DFT results

1. Cs2Lu2Bi2S (space group I4/mmm): PBEsol N(E) within ~0.4 eV of E_F 0.275 states/eV per atom
2. HfTa2TiO8 (space group Cm): r2SCAN+SOC N(E) within ~0.4 eV of E_F 0.249 states/eV per atom
3. Mg3V2O8 (space group Cmce), Nb substituting for V, 1 in 4: PBEsol substitution energy -0.7 eV
4. VRu2Zn (space group Fm-3m), neutral vacant zinc site (Va(Zn)), 32-atom cell, μ_i = μ_i(pure element): PBEsol defect formation enthalpy ΔH_f 2.6 eV
5. CdZnSiGeAs4 (space group I-4): PBEsol computed largest eigenvalue gap in the neighborhood of the Fermi level 0.471 eV, computed HOMO-LUMO energy gap ΔE_HL 0.471 eV
6. HfTi5In6 (space group Immm), (0 0 1) face, 19.0 Å slab: HSE06 computed electronic band gap 0.0 eV
7. RuFe2Al3 (space group P4/mmm), (1 1 0) face, 8.2 Å slab: HSE06 computed electronic band gap 0.0 eV
8. Mn4Pd5Ag (space group P4/mmm): rev-vdW-DF2+SOC (remark: not the ground state) N(E) within ~0.4 eV of E_F 0.487 states/eV per atom, max. atomic spin moment m_s 3.901 μB, maximum absolute local orbital moment 0.029 μB
9. BeCd4SSe4 (space group R3m), neutral Se vacancy (site 3 of 4), 40-atom cell: PBEsol computed largest eigenvalue gap in the neighborhood of the Fermi level 0.948 eV, computed HOMO-LUMO energy gap ΔE_HL 0.948 eV
10. W3Rh5 (space group Amm2), neutral Rh vacancy (site 3 of 3), 32-atom cell, W-rich: HSE06 (remark: doubtful: it includes the strain energy of another functional's geometry) defect formation enthalpy ΔH_f 3.3 eV
11. RuCo7Si8 (space group R3), neutral vacant cobalt site (Va(Co)) (site 2 of 3), 32-atom cell, μ_i = μ_i(pure element): OFR2 (remark: doubtful: it includes the strain energy of another functional's geometry) defect formation enthalpy ΔH_f 1.3 eV
12. HfTiTa2Ge2 (space group I4mm), (1 0 0) face, 7.6 Å slab: mBEEF (remark: doubtful: it includes the strain energy of another functional's geometry) surface energy σ 2.4 J m⁻²
13. Mg3MoN4 (space group C2/m): HSE06 computed electronic band gap 2.9 eV
14. V3Ta2NbC6 (space group P4mm): HSE06 N(E) within ~0.4 eV of E_F 0.344 states/eV per atom
15. Cs2CdGeO4 (space group I-4): HSE06 computed electronic band gap 4.1 eV
16. Tl2Cu2GeTe4 (space group Fmm2), neutral antisite thallium on the tellurium sublattice (Tl(Te)) (site 2 of 2), calculated in a cell of 36 atoms: HSE06 (remark: doubtful) computed largest eigenvalue gap in the neighborhood of the Fermi level 0.457 eV, computed HOMO-LUMO energy gap ΔE_HL 0.000 eV
17. Co6Zn2CdSi3 (space group Cmmm): HSE06 volume 11 Å3/atom
18. distrontium silicate (space group Fddd), (0 1 0) face, 7.6 Å slab: HISS computed smallest direct gap 4.320 eV
19. CdPtSi (space group Pnma): LDA (remark: doubtful: it includes the strain energy of another functional's geometry) ΔE_f -0.4 eV atom⁻¹
20. MgCuAs (space group P3m1), (11-20) face, 6.2 Å slab: HSE12s computed smallest direct gap 0.812 eV
21. Y8Sb3PTe4 (space group R-3m), neutral vacant antimony site (Va(Sb)), 32-atom cell, μ_i = μ_i(pure element): r2SCAN+SOC (remark: doubtful: it includes the strain energy of another functional's geometry) defect formation enthalpy ΔH_f 3.7 eV
22. Ba2GaSnAs (space group P21/m), (0 1 0) face, 9.2 Å slab: r2SCAN E_vac − E_CBM 3.0 eV
23. Ti2RhCo5 (space group I4/mmm), neutral Rh vacancy, 32-atom cell, from the pure elements: r2SCAN (remark: doubtful: the cells may be in different spin or electronic states, so their differences needn't come from the stated change) defect formation enthalpy ΔH_f -1.0 eV
24. TaIr (space group Pmma), (0 0 1) face, 4.8 Å slab: HSE06 N(E) within ~0.4 eV of E_F 0.535 states/eV per atom
25. NaLaNiWO6 (space group P21/m), neutral vacant oxygen site (Va(O)) (site 4 of 4), 40-atom cell, μ_i = μ_i(pure element): HSE06 (remark: doubtful: it includes the strain energy of another functional's geometry) defect formation enthalpy ΔH_f 6.0 eV
26. BaAg2SiS2Te2 (space group C2), (1 0 0) face, 7.1 Å slab: PBEsol surface energy σ 0.2 J m⁻²
27. WO3 (space group Pm-3m), Re substituting for W, 1 in 8: r2SCAN+rVV10 (remark: doubtful) substitution energy 1.9 eV
28. Cu3AsTe4 (space group I-42m), Bi substituting for As, 1 in 4: PBEsol N(E) within ~0.4 eV of E_F 0.449 states/eV per atom
29. Fr2ZnF4 (space group I4/mmm), O substituting for F (next to 1 Zn), 1 in 20: r2SCAN lattice constant a 4.338 Å, lattice parameter c 14.91 Å, average distance from the impurity site to its closest neighbour 1.907 Å, relative variation of the volume per atom 0.408 %
30. La2AuGe (space group P4/mmm), (1 1 0) face, 10.3 Å slab: r2SCAN work function Φ 3.3 eV
31. RaGaAs (space group P3m1), (11-20) face, 6.5 Å slab: HISS computed electronic band gap 0.6 eV
32. Cu8In (space group I4/mmm): BEEF-vdW N(E) within ~0.2 eV of E_F 0.306 states/eV per atom